cubic FeO3Sr, uniaxial strain ε = +1.5% along [001] / r2SCAN / density: 5.633 g/cm³ / mean distance to the nearest neighbour: 2.071 Å / shortest distance from Fe to its first shell of neighbours: 1.906 Å / longest distance from Fe to its first shell of neighbours: 1.942 Å / mean transverse strain: -0.418 %; vs experiment: unstrained FeO3Sr (perovskite, Pm-3m): density 5.488 g/cm³ (from unit-cell volume)